{"compound": "C₃HfN₃Zr₅", "space_group": "No. 8", "system": "(001) biaxial strain, ε = -1.2%", "method": "r2SCAN meta-GGA", "lattice constant a [Å]": 12.25, "lattice constant b [Å]": 3.189, "lattice constant c [Å]": 7.929, "density [g/cm³]": 8.025, "mean distance to the nearest neighbour [Å]": 2.276, "shortest distance from C to its first shell of neighbours [Å]": 2.265}
{"compound": "intermetallic HfTi₂Zn₂Al₂", "space_group": "No. 12", "method": "HSE12s", "density of states within about 0.4 eV of the Fermi level [states/eV per atom]": 0.563}
{"compound": "HfZr₃Mo₂Si₄ (hafnium zirconium molybdenum silicide)", "space_group": "No. 38", "system": "(001) biaxial strain, ε = -1%", "method": "HSE12", "volume [Å³/atom]": 17}
{"compound": "Al₃Ga₃N₅P", "space_group": "No. 25", "system": "-0.5% [010] uniaxial strain", "method": "r2SCAN-L", "remark": "doubtful: the average over energy may be far from the value at the Fermi level itself, and can even change the other way", "density of states within about 0.4 eV of the Fermi level [states/eV per atom]": 0.034}
{"compound": "chalcopyrite BCuSe₂", "system": "(100) biaxial strain, ε = +0.5%", "method": "DFT (PBEsol)", "hole mass (harmonic mean over directions) [m_e]": 0.335, "median energy of the optical transitions [eV]": 4.463, "energy relative to the unstrained cell [meV/atom]": 0.353, "mean in-plane stress, positive in tension [GPa]": 0.714}
{"compound": "intermetallic MnCoPd₂Cu₈", "space_group": "No. 107", "method": "DFT (PBEsol)", "volume [Å³/atom]": 12}
{"compound": "Al₂Se₃ (aluminum selenide)", "space_group": "No. 33", "method": "TASK", "onset of strong absorption (10 per μm) [eV]": 3.752, "reflectance at 589 nm [%]": 18.86, "refractive index at 589 nm": 2.536, "extinction coefficient at 589 nm": 0.000, "refractive index at 193 nm": 2.983, "extinction coefficient at 193 nm": 1.688}
{"compound": "intermetallic Cr₃W₆Re₂", "space_group": "No. 12", "method": "DFT (PBEsol)", "remark": "without LO-TO splitting", "highest zone-center phonon [cm-1]": 260}
{"compound": "Cs4K2SbP", "space_group": "P-6m2", "system": "+2% uniaxial strain along [0001]", "method": "DFT (PBEsol)", "energy relative to the unstrained cell [meV/atom]": 1.007, "uniaxial stress, positive in tension [GPa]": 0.359}
{"compound": "ClF₅Rb₃Rh", "space_group": "No. 8", "method": "r2SCAN meta-GGA", "volume [Å³/atom]": 24}
{"compound": "intermetallic TaMoRuNi₅", "space_group": "No. 25", "method": "r2SCAN meta-GGA", "density [g/cm³]": 11.33, "mean distance to the nearest neighbour [Å]": 2.542, "lattice constant a [Å]": 3.632, "lattice constant b [Å]": 3.736, "lattice constant c [Å]": 7.251, "mean distance from the Ni site to its 12 nearest neighbours [Å]": 2.589}
{"compound": "intermetallic Co₈Pt", "space_group": "No. 139", "method": "HSE12s", "remark": "doubtful: it relaxed to a cell whose proportions differ from the given one's by over 8%", "density of states within about 0.2 eV of the Fermi level [states/eV per atom]": 0.252, "spin polarisation near the Fermi level [%]": -19.18, "largest spin moment on one atom [μB]": 2.402}
{"compound": "AgTlCoCl₄ (silver thallium cobalt chloride)", "space_group": "No. 82", "system": "parallel spins", "method": "DFT (PBEsol)", "volume [Å³/atom]": 29}
{"compound": "Bi₂Ge₂Se₅", "system": "sheet, strained +1% along both in-plane axes", "method": "MACE-MPA-0 (machine-learned potential)", "energy relative to the unstrained cell [meV/atom]": 1.237, "mean in-plane stress, positive in tension [N/m]": 1.196}
{"compound": "AuSi4Sb2", "space_group": "C2/m", "system": "+1% biaxial strain in the (001) plane", "method": "PET-OMAD-S (machine-learned potential)", "energy relative to the unstrained cell [meV/atom]": 1.768, "mean in-plane stress, positive in tension [GPa]": 1.343}
{"compound": "NaAlSi (sodium aluminum silicide)", "space_group": "No. 129", "system": "(001) biaxial strain, ε = +1%", "method": "PBEsol+D3(BJ)", "density of states within about 0.2 eV of the Fermi level [states/eV per atom]": 0.143, "energy relative to the unstrained cell [meV/atom]": 1.259, "mean in-plane stress, positive in tension [GPa]": 1.135}
{"compound": "intermetallic Ta₃Cr₅", "space_group": "No. 65", "system": "-1.5% [010] uniaxial strain", "method": "revTPSS", "density of states within about 0.2 eV of the Fermi level [states/eV per atom]": 0.708}
{"compound": "Cd₄HgS₄Te", "space_group": "No. 44", "method": "WC", "formation energy [eV/atom]": -0.5}
{"compound": "intermetallic CaIrIn", "space_group": "No. 62", "method": "DFT (PBEsol)", "volume [Å³/atom]": 21}
{"compound": "intermetallic CoPd₂Zn", "space_group": "No. 99", "system": "(001) biaxial strain, ε = +1.5%", "method": "r2SCAN meta-GGA", "magnetic moment [μB/atom]": 0.5}
{"compound": "K2HgSnSe4", "space_group": "I-42m", "method": "DFT-LDA", "formation energy [eV/atom]": -0.7}
{"compound": "Pb₂TiTaO₆ (lead titanium tantalum oxide)", "space_group": "No. 123", "method": "r2SCAN meta-GGA", "density of states within about 0.2 eV of the Fermi level [states/eV per atom]": 0.302}
{"compound": "ScHfAu₄Si₂ (scandium hafnium gold silicide)", "space_group": "No. 38", "system": "-2.4% (001) biaxial strain, out-of-plane dimension fixed", "method": "r2SCAN meta-GGA", "density of states within about 0.2 eV of the Fermi level [states/eV per atom]": 0.241, "energy relative to the unstrained cell [meV/atom]": 23.85, "mean in-plane stress, positive in tension [GPa]": -9.778}
{"compound": "Zn4S2SeTe", "space_group": "Aem2", "method": "r2SCAN meta-GGA", "formation energy [eV/atom]": -0.8}